Calculated properties

We ran r2SCAN on an added Zn atom in a-Zn2SiO4 (E_F = E_g/2 above the VBM) (remark: not checked against measurements; a learned potential made the glass) and found that its energetically favored charge state is 2 e.
We ran r2SCAN on an In atom (bonded to 5 O at 2.12 to 2.25 Å) in amorphous In-Zn-O with In:Zn = 2:1 (defect-free quenched configuration #4) (remark: such values missed their lab check, which had only other elements; a learned potential made the glass) and found that its ¹¹⁵In NQCC (C_Q) is 191 MHz and its electric field gradient asymmetry parameter is 0.32.
When the band of the rock of NH2 bonded to Hf (one mode per cell) at the reacting site after the step O-HfCl3* + NH3 → O-HfCl2(NH2)* + HCl (earlier: HfCl4 binds at O-H and loses Cl as HCl) on (101) surface of α-cristobalite SiO2 with 4.9 Q³ silanols/nm² (in-plane cell area of 1.6 nm²) is calculated with PBEsol (remark: not checked against measurements; another conformer than in r2SCAN+rVV10; the product may have lower forms; rough, from few k-points), the absolute IR intensity A per cell (E ∥ surface, both directions summed) is 68 km/mol.
We ran r2SCAN+rVV10 on a C atom (in C2H6Ga; bonded to 3 H and Ga; one of 2 alike) of the adsorbed product of the step Ge-H* + GaMe3 → Ge-GaMe2* + CH4 on Ge(100)-(2×1) with the dangling bond of every dimer atom saturated by one H (surface concentration Γ = 0.78 nm⁻²) (remark: the product may have lower forms) and found that its d(C–H) is 1.09 Å, its d(C–Ga) is 1.96 Å and its height along the surface normal, measured from the adsorbate-free slab's topmost heavy atom is 2.6 Å.
We ran HSE06 on r2SCAN geometries on a Ga atom (bonded to 5 O; 3.85 Å from the defect) at interstitial H (charge -1; as H on metal; nearest metals Zn at 1.6 Å, Zn at 1.7 Å, Zn at 2.5 Å, Zn at 3.0 Å and Ga at 3.0 Å) in amorphous Ga-Zn-O with Ga:Zn = 1:5 (remark: such values missed their lab check; a learned potential made the glass; usually not the lowest form at this charge; includes a lasting rearrangement of the glass; the sign means little, as η is near 1) and found that its ⁷¹Ga C_Q is 22.1 MHz.
We ran r2SCAN on BAs (F-43m) (in biaxial tension in (111), equal strains in the plane, free along its normal) and found that its average biaxial true stress at 0.8% equibiaxial strain is 2.91 GPa, its average biaxial true stress at 2% equibiaxial strain is 6.85 GPa, its average biaxial true stress at 4% equibiaxial strain is 12.5 GPa, its average biaxial true stress at 6% equibiaxial strain is 17.0 GPa, its average biaxial true stress at 8% equibiaxial strain is 20.6 GPa and its average biaxial true stress at 10% equibiaxial strain is 23.2 GPa.
We ran r2SCAN+rVV10 on Mo replacing Al near the interface of amorphous Al2O3 on a single MoS2 layer (2.9 Å deep in the a-Al2O3 layer measured from interface 1, bonded to 4 O) (remark: one site in one model; not converged with the cell's size; the same calculation in HSE06 missed its lab check) and found that its spacing of the (q/q−1) and (q+1/q) charge transition levels, U_eff = ε(q/q−1) − ε(q+1/q), at q = +2 is 1.44 eV.
We ran ωB97M-V//r2SCAN+rVV10 on the reaction Al* + 3 F* + H2(g) → Al vacancy + AlHF2(g) + HF(g) at a top Al atom (originally bonded to 6 F) on six-coordinate site of α-AlF3(01-12) (surface area of 1.92 nm² per cell) (remark: r2SCAN+rVV10 missed its lab check on which materials etch) and found that its ΔE_rxn per atom removed (overall reaction) is 7.03 eV.
We ran r2SCAN ΔSCF on r2SCAN+rVV10 geometries on a Cl atom (in Cl5W; bonded to W; Cl-W 2.27 Å; one of 3 alike) of reacted WCl6 (split into Cl5W (on Hf and O) and Cl (on Hf)) on amorphous HfO2 with 6.7 OH groups/nm² (surface concentration Γ = 0.84 nm⁻²) (remark: not checked against measurements; one small patch, and a learned potential made the glass; other products may be lower; less sure, as electrons probably drifted into a level that the hole pulls down) and found that its E_B(Cl 2p3/2) − E_B(Cl 2p3/2, Cl bonded to W in WCl6 gas) is -1.48 eV and its electronic relaxation part of the chlorine 2p3/2 XPS shift, referenced to Cl attached to W in WCl6 vapour is -0.81 eV.
We ran DD-RSH-CAM on B on P's site in GaAl3P4 (P-43m) (an ordered alloy) and found that its highest stable charge state is 1 e and its lowest stable charge state is -2 e.
We ran DD-RSH-CAM on O_i in cubic ordered Ga0.75Al0.25P (P-43m) (ordered phase of the alloy) (remark: a charge may not be stable; a lower state may be missing; this method missed its lab check) and found that its highest stable charge state is 0.00 e and its lowest stable charge state is -2 e.
When the B_Ga–V_Ga center in gallium arsenide (charge -1, spin 1, about Cs symmetry, nucleus: As with 1 B at 2.12 Å and 2 Ga at 2.50 Å, with the most spin) is calculated with DD-PBE0 on HSE06 geometries (remark: the isotropic part lacks core polarization), the ⁷⁵As isotropic hyperfine coupling constant a_iso is 129 MHz and the ⁷⁵As anisotropic hyperfine constant b (A∥ = a + 2b) is 56.3 MHz.